NEVPT2 predicts that monoclinic ZnS<sub>2</sub>O<sub>7</sub> (zinc disulfate) (P2<sub>1</sub>/c, monoclinic) has a Ni²⁺ ³A_2 → ³T_2 transition energy of 0.85 eV, a Ni²⁺ ³A_2 → ³T_1(F) transition energy of 1.46 eV and a ligand-field excitation energy to the ³T_1(P) state of nickel(II) of 3.14 eV.